Simulation summary

Calculations on Sc2Co2RuIr [C2/m] with DFT-r2SCAN yield a volume of 15.2 Å^3/atom.

Calculations on AlAuZr [F-43m] with PET-MAD-S 1.6 (machine-learned potential) (remark: without LO-TO splitting) yield a top zone-centre optical mode of 243 cm⁻¹.

Calculations on ScAlO3 perovskite [Pnma] with DFT-HSE06 yield a calculated bandgap of 6.61 eV.

Calculations on CoNi3Cu2 [P2/m] with MS-B86bl yield a near-Fermi-level density of states (DOS, window half-width ≈ 0.2 eV) of 0.776 states/eV per atom, an electron spin polarization in an energy window around EF of -55.55 % and a max. atomic spin moment ms of 1.966 μ_B.

Calculations on Pd2NiNb3Ti6 [Cmmm] (+1.12% shear, axes [100] and [001]) with DFT-r2SCAN yield a near-Fermi-level density of states (DOS, window half-width ≈ 0.4 eV) of 0.991 states/eV per atom, a strain energy of 0.397 meV per atom and a shear stress σs of 0.705 GPa.

With PET-OMAD-S (machine-learned potential), we obtain for BiZrHf [I4/mmm] a min. optical phonon freq. at Γ (imag. as negative) of 52.11 cm⁻¹.

With DFT-HSE06, we obtain for CuAcSeO6 [P312] (remark: without LO-TO splitting) a top zone-centre optical mode of 743 cm⁻¹.

With PET-MAD-S 1.6 (machine-learned potential), we obtain for Ag2BeI4 [I-42m] a compression modulus of 15 GPa.

Calculations on CsRb2NbSe3Te [Cm] with DFT-r2SCAN yield a min. optical phonon freq. at Γ (imag. as negative) of 30.61 cm⁻¹.

Calculations on SnRuLu [P4/nmm] with HSE12s yield a min. optical phonon freq. at Γ (imag. as negative) of 81.70 cm⁻¹.

Calculations on Nb5Ta2 [R-3m] with MACE-MPA-0 (machine-learned potential) yield an elastic tensor component C44 of 39.19 GPa, a Poisson's ratio (Hill) of 0.431, a longitudinal wave velocity of the polycrystalline aggregate of 4.376 km/s, a polycrystalline shear wave velocity of 1.525 km/s and a Debye temperature from elastic constants of 195.8 K.

With DFT-r2SCAN, we obtain for Al3ScAsS3 [Immm] an average distance from Al to its 6 nearest neighbors of 2.619 angstrom.